{"compound": "trigonal SnYRbBr6", "space_group": "P312", "method": "DFT-r2SCAN", "heat of formation [eV/atom]": -1.82}
{"compound": "monoclinic GaAlRb2SiGe", "space_group": "Cm", "method": "WC", "remark": "doubtful: it includes the strain energy of another functional's geometry", "heat of formation [eV/atom]": -0.09}